Computed values

crystal  symmetry  case  method  remark  result
tetragonal ordered Sr0.5Ca0.5ZnCl4  #82  applied [001]–[110] shear of +3.6%  DFT-r2SCAN  -  strain-induced change in total energy 1.320 meV atom⁻¹; τ_shear 0.479 GPa
rhombohedral Ra2LaSbO6  #148  -0.75% strain applied along the [11-20] axis  DFT-PBEsol  -  strain-induced change in total energy 0.396 meV atom⁻¹; uniaxial stress (tension positive) -1.014 GPa
γ-tellurium dioxide  -  -3.6% strain along [100], no Poisson relaxation  AM05  -  strain-induced change in total energy 3.720 meV atom⁻¹; uniaxial stress (tension positive) -1.754 GPa
trigonal Al2BP3  #156  -1.5% biaxial strain parallel to (0001)  SevenNet-l3i5 (machine-learned potential)  -  strain-induced change in total energy 3.734 meV atom⁻¹; mean in-plane normal stress in the tension-positive convention -2.376 GPa
rhombohedral LiScSn2O6  #146  -2.4% strain applied along the [0001] axis  PET-OMat-S (machine-learned potential)  -  strain-induced change in total energy 3.577 meV atom⁻¹; uniaxial stress (tension positive) -3.926 GPa
rhombohedral Lu2BiSbO6  #146  -1% biaxial strain parallel to (0001)  MS-B86bl  -  strain-induced change in total energy 1.885 meV atom⁻¹; mean in-plane normal stress in the tension-positive convention -1.253 GPa
monoclinic YClBr2  #12  +0.75% biaxial strain parallel to (001)  rVV10  -  strain-induced change in total energy 0.345 meV atom⁻¹; mean in-plane normal stress in the tension-positive convention 0.276 GPa
rhombohedral ordered Mg0.5Zn0.5S0.5Se0.5  #160  -1.6% biaxial strain parallel to (10-10)  DFT-PBEsol  -  strain-induced change in total energy 3.869 meV atom⁻¹; mean in-plane normal stress in the tension-positive convention -1.558 GPa
monoclinic ordered PbCdS1.5Te0.5  #6  +4.5% strain applied along the [010] axis  SevenNet-0 (machine-learned potential)  -  strain-induced change in total energy 3.811 meV atom⁻¹; uniaxial stress (tension positive) 0.883 GPa
monoclinic ordered Cs1.5Rb0.5LiP  #6  -3% strain applied along the [100] axis  DFT-r2SCAN  -  strain-induced change in total energy 0.769 meV atom⁻¹; uniaxial stress (tension positive) -0.244 GPa
monoclinic LaLuY2O6  #6  +0.5% strain applied along the [100] axis  DFT-r2SCAN  -  strain-induced change in total energy 0.133 meV atom⁻¹; uniaxial stress (tension positive) 0.609 GPa
orthorhombic ordered Mg0.5Zn0.5O  #65  +1.5% equibiaxial strain in (001), other strain components zero  MS1  -  strain-induced change in total energy 4.315 meV atom⁻¹; mean in-plane normal stress in the tension-positive convention 3.540 GPa
rhombohedral SnSb2Te4  #166  -1% strain applied along the [1-100] axis  rVV10  -  strain-induced change in total energy 0.521 meV atom⁻¹; uniaxial stress (tension positive) -0.485 GPa
rhombohedral ordered CaS0.5Se0.5  #166  +1.5% strain applied along the [0001] axis  DFT-r2SCAN  -  strain-induced change in total energy 1.337 meV atom⁻¹; uniaxial stress (tension positive) 1.241 GPa
orthorhombic ordered Ga0.75Al0.25P0.25As0.75  #25  -1.5% strain applied along the [010] axis  PBEsol+D3  -  strain-induced change in total energy 1.823 meV atom⁻¹; uniaxial stress (tension positive) -1.790 GPa
orthorhombic RuAl2  #70  +0.5% biaxial strain parallel to (100)  rev-vdW-DF2  -  strain-induced change in total energy 0.808 meV atom⁻¹; mean in-plane normal stress in the tension-positive convention 1.830 GPa
orthorhombic PbTi2SnO6  #38  +2.4% biaxial strain parallel to (001)  SevenNet-0 (machine-learned potential)  -  strain-induced change in total energy 6.868 meV atom⁻¹; mean in-plane normal stress in the tension-positive convention 3.270 GPa
β-gallium oxide  #12  -4.5% biaxial strain parallel to (001)  PET-OMAD-S (machine-learned potential)  -  strain-induced change in total energy 38.27 meV atom⁻¹; mean in-plane normal stress in the tension-positive convention -11.50 GPa
rhombohedral RbReCl6  #148  +0.5% biaxial strain parallel to (10-10)  SevenNet-0 (machine-learned potential)  -  strain-induced change in total energy 0.057 meV atom⁻¹; mean in-plane normal stress in the tension-positive convention 0.059 GPa
L12 VPd3  -  +2.25% strain applied along the [111] axis  PET-OMat-S (machine-learned potential)  not the ground state  strain-induced change in total energy 6.101 meV atom⁻¹; uniaxial stress (tension positive) 5.749 GPa
ecandrewsite (zinc metatitanate)  -  +2.25% strain applied along the [0001] axis  PET-OMat-S+D3(BJ) (machine-learned potential)  -  strain-induced change in total energy 3.036 meV atom⁻¹; uniaxial stress (tension positive) 4.159 GPa
C49 zirconium disilicide  -  -2% biaxial strain parallel to (001)  PET-OMat-S (machine-learned potential)  -  strain-induced change in total energy 8.410 meV atom⁻¹; mean in-plane normal stress in the tension-positive convention -4.168 GPa
Ag2P2O7  C2/m  +1.12% shear strain between [001] and [010]  MACE-MPA-0 (machine-learned potential)  -  strain-induced change in total energy 0.156 meV atom⁻¹; τ_shear 0.325 GPa
trigonal MgCd2S3  #164  -1.5% biaxial strain parallel to (0001)  DFT (LDA)  -  strain-induced change in total energy 4.012 meV atom⁻¹; mean in-plane normal stress in the tension-positive convention -2.346 GPa
Cs2SrMg2S4  C2/m  -1.6% biaxial strain in the (001) plane  DFT-r2SCAN  -  strain-induced change in total energy 3.163 meV atom⁻¹; mean in-plane normal stress in the tension-positive convention -1.086 GPa
Ga5PAsSb3  R3m  -1.6% biaxial strain in the (10-10) plane  DFT-r2SCAN  -  strain-induced change in total energy 5.156 meV atom⁻¹; mean in-plane normal stress in the tension-positive convention -2.088 GPa
monoclinic CdZn2Te3  #9  +1.5% equibiaxial strain in (001), other strain components zero  SevenNet-l3i5+D3(BJ) (machine-learned potential)  -  strain-induced change in total energy 4.483 meV atom⁻¹; mean in-plane normal stress in the tension-positive convention 1.529 GPa
zinc blende ZnSe  -  +2% biaxial strain parallel to (110)  DFT-r2SCAN  -  strain-induced change in total energy 6.633 meV atom⁻¹; mean in-plane normal stress in the tension-positive convention 2.383 GPa
monoclinic ordered HfPtZn0.5Hg0.5  #12  +1.6% biaxial strain parallel to (001)  SevenNet-l3i5 (machine-learned potential)  -  strain-induced change in total energy 4.409 meV atom⁻¹; mean in-plane normal stress in the tension-positive convention 2.452 GPa
monoclinic YHOSe  #11  -4.5% biaxial strain parallel to (001)  WC  -  strain-induced change in total energy 29.12 meV atom⁻¹; mean in-plane normal stress in the tension-positive convention -6.380 GPa
trigonal Rb2TeO3 (rubidium tellurite)  #150  +0.75% biaxial strain parallel to (0001)  PET-OMAD-S (machine-learned potential)  -  strain-induced change in total energy 0.423 meV atom⁻¹; mean in-plane normal stress in the tension-positive convention 0.392 GPa
rhombohedral ordered Mg0.25Hg0.25Zn0.5S  #160  +2.4% equibiaxial strain in (0001), other strain components zero  PET-MAD-S 1.6+D3(BJ) (machine-learned potential)  -  strain-induced change in total energy 10.98 meV atom⁻¹; mean in-plane normal stress in the tension-positive convention 3.244 GPa